Calculated properties

Task: estimate the hybrid DFT (HSE06) result for intermetallic La2Rh3Ag (R-3m).
Answer: density of states within about 0.2 eV of the Fermi level 0.465 states/eV per atom

Q: What does OFR2 give for Sc5SiTe4 (I4/m) (+4.5% biaxial strain in the (001) plane)?
A: The density of states within about 0.2 eV of the Fermi level is 0.644 states/eV per atom.

Task: estimate the TPSS result for CrIr3 (Pm-3m) (+1.5% uniaxial strain along [111]).
Answer: density of states within about 0.2 eV of the Fermi level 0.718 states/eV per atom, mean Fermi velocity 5.685 10⁵ m/s, spin polarisation near the Fermi level 42.20 %, largest spin moment on one atom 1.866 μB, energy relative to the unstrained cell 6.087 meV/atom and uniaxial stress, positive in tension 9.403 GPa

Q: What does DFT (r2SCAN) give for zirconium nickel antimonide (ZrNi4Sb) (F-43m) (-1.2% biaxial strain in the (001) plane)?
A: The density of states within about 0.2 eV of the Fermi level is 0.319 states/eV per atom, the spin polarisation near the Fermi level is -70.18 % and the largest spin moment on one atom is 0.316 μB.

Task: estimate the DFT (r2SCAN) result for magnesium copper phosphide (MgCu4P2) (R-3m) (+2% uniaxial strain along [11-20]).
Answer: density of states within about 0.2 eV of the Fermi level 0.126 states/eV per atom, energy relative to the unstrained cell 1.280 meV/atom and uniaxial stress, positive in tension 1.822 GPa

Task: estimate the revTPSS result for MgY2Ni4Si3 (P-4m2) (+1.5% biaxial strain in the (110) plane, other dimensions held).
Answer: density of states within about 0.2 eV of the Fermi level 0.683 states/eV per atom

Task: estimate the hybrid DFT (HSE06) result for CoAg3Cu4 (P2/m).
Answer: density of states within about 0.2 eV of the Fermi level 0.227 states/eV per atom, spin polarisation near the Fermi level -8.99 % and largest spin moment on one atom 2.007 μB

Task: estimate the GFN1-xTB (tight binding) result for CGe2Si (R-3m) (at 2 GPa).
Answer: density of states within about 0.2 eV of the Fermi level 0.506 states/eV per atom

Task: estimate the DFT (PBEsol) result for cadmium rhodium telluride (CdRhTe) (F-43m).
Answer: density of states within about 0.2 eV of the Fermi level 0.555 states/eV per atom, mean Fermi velocity 5.613 10⁵ m/s, shear modulus (Hill average) 20.73 GPa, Young's modulus (Hill average) 58.47 GPa, elastic constant C11 145.0 GPa and elastic constant C12 90.80 GPa

Q: What does rMS-RPBEl give for Cr2Mn3Al (P4/mmm) (at 7.5 GPa)?
A: The density of states within about 0.2 eV of the Fermi level is 0.479 states/eV per atom.

Task: estimate the rev-vdW-DF2 result for blue gold (AuIn2) (remark: doubtful: the k-mesh, or the interpolation on it, may be too coarse).
Answer: density of states within about 0.2 eV of the Fermi level 0.344 states/eV per atom and mean Fermi velocity 11.54 10⁵ m/s

Q: What does TM give for zirconium tantalum tin sulfide (ZrTaSnS6) (Cm) (+0.5% biaxial strain in the (001) plane)?
A: The density of states within about 0.2 eV of the Fermi level is 0.266 states/eV per atom.

Q: What does WC give for Ba6GaBiSb (P-6)?
A: The density of states within about 0.2 eV of the Fermi level is 1.082 states/eV per atom.

Task: estimate the hybrid DFT (HSE06) result for intermetallic IrIn2 (Fm-3m) (on the lattice of IrPb2).
Answer: density of states within about 0.2 eV of the Fermi level 0.444 states/eV per atom and mean Fermi velocity 9.490 10⁵ m/s

Q: What does DFT (PBEsol) give for Pt7Cu (Fm-3m) (at 2.5 GPa)?
A: The density of states within about 0.2 eV of the Fermi level is 1.160 states/eV per atom.

Task: estimate the PBEsol+SOC result for SrRh2O6 (P-31m).
Answer: density of states within about 0.2 eV of the Fermi level 0.769 states/eV per atom, largest spin moment on one atom 0.519 μB and largest orbital moment on one atom, in size 0.010 μB

Measurements on unstrained FeO3Sr (cubic perovskite, Pm-3m) find an ordered moment of 2.7 μB (for Fe, spiral order, near-stoichiometric oxygen).
Task: estimate the HLE17 result for cubic perovskite FeO3Sr (+1% biaxial strain in the (001) plane).
Answer: density of states within about 0.2 eV of the Fermi level 0.218 states/eV per atom, spin polarisation near the Fermi level 2.48 % and largest spin moment on one atom 3.442 μB

Q: What does WC give for intermetallic Nb3Ru4In (R-3m)?
A: The density of states within about 0.2 eV of the Fermi level is 1.011 states/eV per atom.

Task: estimate the DFT-LDA result for cobalt gallium germanide (Co2GaGe) (Fm-3m) (+2.25% uniaxial strain along [111], other dimensions held).
Answer: density of states within about 0.2 eV of the Fermi level 0.650 states/eV per atom, mean Fermi velocity 3.024 10⁵ m/s, spin polarisation near the Fermi level 0.58 % and largest spin moment on one atom 0.453 μB

Q: What does LDA (VWN) give for FePt2Ni (P4/mmm) (-1.5% biaxial strain in the (001) plane)?
A: The density of states within about 0.2 eV of the Fermi level is 1.033 states/eV per atom, the mean Fermi velocity is 2.864 10⁵ m/s, the spin polarisation near the Fermi level is -56.56 % and the largest spin moment on one atom is 3.066 μB.

Task: estimate the hybrid DFT (HSE06) result for intermetallic PdCu2In2 (R-3m).
Answer: density of states within about 0.2 eV of the Fermi level 0.229 states/eV per atom

Task: estimate the revTPSS result for intermetallic Fe3Ir (P63/mmc) (+3% biaxial strain in the (0001) plane, other dimensions held).
Answer: density of states within about 0.2 eV of the Fermi level 1.357 states/eV per atom

Task: estimate the optB88-vdW result for intermetallic TaRh (P4/mmm).
Answer: density of states within about 0.2 eV of the Fermi level 0.727 states/eV per atom and mean Fermi velocity 6.514 10⁵ m/s

Q: What does HSE12s give for intermetallic MoRhNiAg (P4mm)?
A: The density of states within about 0.2 eV of the Fermi level is 0.849 states/eV per atom and the mean Fermi velocity is 4.080 10⁵ m/s.